First-principles data

the Mg2Zr7O16 (1-10) surface (P-1, No. 2) was studied in r²SCAN, where its E_vac − E_VBM equals 7.0 eV.

Within r2SCAN, over all directions, BaCa2MgCd5AsP5 (Cm, No. 8) is found to have an effective mass of electrons of 0.15 m₀.

Within r2SCAN+U, Cu5V2O8 (P-1, No. 2) is found to have a bulk modulus K of 54 GPa.

CaGaB2O5(OH) (Pna21, No. 33) was studied in r²SCAN, where its calculated energy gap equals 4.9 eV.

Within r²SCAN, the TmPdSn (101) surface (Pnma, No. 62) is found to have a surface energy σ of 1.1 J/m^2.

Within r²SCAN, CsF3 (R-3m) is found to have a heat of formation of -1.6 eV per atom.

Within spin-polarised G0W0@r2SCAN (with r2SCAN+U's spin-orbit coupling added), FeRhO3 (R3c, No. 161) (start: r²SCAN) is found to have a r2SCAN+G0W0 band gap with SOC of 1.84 eV, a conduction band edge spin splitting (r2SCAN+G0W0 with SOC) of 0.00 eV and an onset of unoccupied d states measured from the conduction band bottom (G0W0+SOC, r2SCAN starting point) of 0.00 eV.

Tl2NiGeO6 (P21/c) was studied in r2SCAN+U, where its largest atomic magnetic moment equals 1.70 Bohr magnetons, its magnetic polarization J equals 0.00 T and its E(lowest non-FM order) − E(FM) equals -3 meV per magnetic atom.

the Sn5O6 (90-2) surface (P21/c, No. 14) was studied in r2SCAN+rVV10, where its surface energy σ equals 0.7 J/m^2.

Li2CdGa2O5 (C222, No. 21) was studied in HSE, where its calculated energy gap equals 3.3 eV.

Tl2Mg3Te4 (Pnma) was studied in r2SCAN+rVV10, where its mass per unit volume equals 5.04 g/cm³, its energy relative to the most stable decomposition products equals 93 meV atom⁻¹ and its atomisation energy per atom equals 2.95 eV per atom.

Ba8HfTi7O24 (I4mm, No. 107) was studied in r²SCAN, where its calculated energy gap equals 2.2 eV.

Within r²SCAN, K2CuAl3Te6 (C2/c, No. 15) (temperature: 300) is found to have a phonon thermal conductivity along the c axis at 300 K from r2SCAN Boltzmann transport calculations of 0.21 W m-1 K-1.

The (2-1-13) surface of SrSbO3 (R-3) was studied in r²SCAN (remark: perhaps lowered by a distortion), where its surface energy σ equals 0.3 J/m^2.

BeCdAs4 (F222, No. 22) (pair: Be Cd) was studied in a learned potential, in random cells that it relaxed and DFT didn't, where its ordering energy from a machine-learning potential, with cells relaxed by the potential rather than by DFT equals 39 meV atom⁻¹.

Ba4Bi3SnO12 (R-3, No. 148) was studied in r2SCAN+rVV10, where its width of the spectral range with hyperbolic behavior equals 0.00 eV, its C* value in CIELAB colour space equals 14, its lightness L* equals 36, its a* (CIE 1976 L*a*b*) equals 9, its b* color value (+ yellow, − blue) equals -10 and its lowest plasma energy ħω_p over all polarisations equals 2.27 eV.

Within GGA-PBEsol, PtIr2O6 (P42/mnm, No. 136) is found to have a bulk modulus K of 281 GPa.

Within r²SCAN, Y3CN (C2/m, No. 12) is found to have a calculated energy gap of 0.0 eV.

Within r2SCAN, quasi-harmonic to first order, Mg2Cu3Zn (P63/mmc, No. 194) is found to have a r2SCAN-calculated average linear thermal expansivity at T = 300 K of 16.5 ppm/K, a mean linear CTE (300–1000 K, r2SCAN) of 17.4 ppm/K, a thermodynamic Gruneisen parameter γ_th at T = 300 K from the r2SCAN meta-GGA of 1.73 and a r2SCAN thermal pressure coefficient at 300 K of 4.71 MPa/K.

the SrHf3S6 (001) surface (C2/m, No. 12) was studied in r2SCAN+rVV10, where its workfunction equals 1.8 eV.

Within r²SCAN, NbMoZn4Ga2 (P4/mmm, No. 123) (remark: the magnetic order is undecided) is found to have a net magnetic moment μ of 0.1 Bohr magnetons per atom.

Within r2SCAN+rVV10, Cs2NaNi3RhTe6 (R-3m, No. 166) is found to have a bulk modulus K of 35 GPa.

Within HSE, B2PS (P-3m1, No. 164) is found to have a calculated lowest direct bandgap of 3.22 eV.

Cu6AlSi (Pmm2, No. 25) was studied in r²SCAN, where its atomic volume equals 12 A^3/atom.